Q: What does DFT-PBEsol give for the band of the bend of CH bonded to two C and Hf (the 2nd highest in wavenumber of 6 such; 2 modes per cell) at the reacting site before the step O-Hf(C5H5)2Cl* + H2O → O-Hf(C5H5)2(OH)* + HCl (earlier: HfCp2Cl2 binds at O-H and loses Cl as HCl) on hydroxylated α-cristobalite SiO₂(101) (single silanols, 4.9 OH/nm²) (1.6 nm² cell) (remark: not checked against measurements; rough, from few k-points)?
A: The infrared intensity (per cell, summed over both in-plane directions) is 1.4 km/mol.